According to r2SCAN on HSE06 geometries, the Hf(Ga) defect in GaAs (charge 0, spin 1/2, about D2 symmetry, nucleus: As with 4 Ga at 2.44 to 2.46 Å, 6.23 Å from the atom with the most spin, mean of 4 alike) (remark: another electronic state than HSE06's; the isotropic part lacks core polarization; in a test radical the isotropic part was over 25% off the all-electron value) has an isotropic hyperfine coupling to arsenic-75 of 17.6 MHz and an axial hyperfine interaction parameter b for ⁷⁵As (where A∥ = a + 2b) of 1.65 MHz.